1. Ir3PdSn4 in P2/m: r2SCAN bulk modulus 155 GPa
2. Eu3Pd4As4 in No. 47: r2SCAN bulk modulus 90 GPa